Computed values

DFT-r2SCAN gives Ni2Th4C5 (space group Pmmm) a calculated band gap of 0.00 eV. DFT-HSE06 predicts that HgAg2GeSe2S2 (space group C2) has a calculated band gap of 1.08 eV. DFT-r2SCAN predicts that Al4Zn2Si5O18 (space group Cccm) has a calculated band gap of 5.19 eV. G0W0 with spin-orbit coupling predicts that ordered Ba0.8Sr0.2HfO3 (space group R-3m) has a calculated band gap of 5.72 eV.